formula & space group & functional & calculated band-gap energy [eV] \\
\hline
ordered WSnSe$_{0.5}$Te$_{3.5}$ & Pm & rev-vdW-DF2 & 0.00 \\